| Compound | Symmetry | System | Theory | Remark | Result |
|---|---|---|---|---|---|
| baddeleyite (O2Zr) | - | nitrogen substituting for oxygen next to chlorine substituting for oxygen, charge 0, on the O site with 3 Zr at 2.05 to 2.16 Å and the O site with 4 Zr at 2.15 to 2.27 Å, atom: Zr with 5 O at 2.05 to 2.21 Å, 1 N at 2.12 Å and 1 Cl at 2.44 Å, 2.1 Å from the defect | r2SCAN ΔSCF | such values missed their lab check, which had only other elements | core-level Zr 3d binding-energy shift (relative to the perfect crystal) -0.45 eV; initial-state part of the Zr 3d shift (relative to the perfect crystal) -0.26 eV; final-state (screening) part of the Zr 3d shift (relative to the perfect crystal) -0.19 eV |
| HfO4Zr | Pc, No. 7 | strontium substituting for hafnium, polar orthorhombic phase, Hf and Zr in alternate (001) planes, charge -2, atom: Zr with 7 O at 1.99 to 2.36 Å, 3.7 Å from the defect | PBEsol ΔSCF on r2SCAN geometries | such values missed their lab check, which had only other elements | core-level Zr 3d binding-energy shift (relative to the perfect crystal) -0.48 eV |
| amorphous ZrO2 on amorphous Al2O3 | - | Zr atom (bonded to 8 O at 2.06 to 2.57 Å; 2.3 Å into the amorphous ZrO2 from the interface) in a stack | r2SCAN ΔSCF on HSE06 geometries | atoms' shifts narrowly missed their lab check; one small model of the interface | core-level Zr 3d binding-energy shift (relative to the mean line inside the amorphous ZrO2) 0.38 eV |
| orthorhombic Hf0.5Zr0.5O2(100)/amorphous SiO2 stack | - | Zr atom (bonded to 7 O at 2.03 to 2.26 Å; 5.4 Å from the defect's centre; 6.3 Å into the orthorhombic Hf0.5Zr0.5O2 from the interface) at interstitial H (charge +1; 2.2 Å into the orthorhombic Hf0.5Zr0.5O2 from the interface) in a stack | PBEsol ΔSCF on HSE06 geometries | atoms' shifts narrowly missed their lab check; one small model of the interface; the alloy is an ordered stand-in | core-level Zr 3d binding-energy shift (relative to the mean line inside the orthorhombic Hf0.5Zr0.5O2 without the defect) 0.13 eV; initial-state part of the Zr 3d shift (relative to the mean line inside the orthorhombic Hf0.5Zr0.5O2 without the defect) 0.14 eV; final-state (screening) part of the Zr 3d shift (relative to the mean line inside the orthorhombic Hf0.5Zr0.5O2 without the defect) -0.01 eV |